Calculated properties

Crystal  Case  Method  Remark  ²H quadrupolar coupling constant (C_Q) [MHz]  Quadrupolar asymmetry parameter ηQ
a-InGaZnO4 cooled at a rate of 3 × 10¹² K/s  H atom (neighbours Ga at 1.68 Å (which has 3 O), Zn at 1.76 Å (3 O); nearest O at 2.63 and 2.69 Å) at an O vacancy holding one H (charge +1; as H on metal; the missing O was bonded to 2 In, 1 Ga and 1 Zn; nearest metals Ga at 1.6 Å, Zn at 2.0 Å, In at 2.2 Å, In at 2.6 Å and Zn at 3.3 Å)  LAK on r2SCAN geometries  such values missed their lab check, which had only other elements; a learned potential made the glass  0.051  0.52